[DFT (r2SCAN)] rutile TiO2, vacancy-mediated Ta diffusion on the Ti sublattice, 3- charge state (remark: this method missed its lab check): migration energy along the [0 0 1] direction = 2.09 eV